Computed values

reduced-density amorphous InGaZnO$_{4}$ (ρ = 4.75 g cm⁻³), In atom (bonded to 5 O at 2.06 to 2.24 Å), no defects, quench #4 by LAK on r2SCAN geometries (remark: such values missed their lab check, which had only other elements; a learned potential made the glass) -> ¹¹⁵In NMR quadrupolar coupling parameter C_Q -136 MHz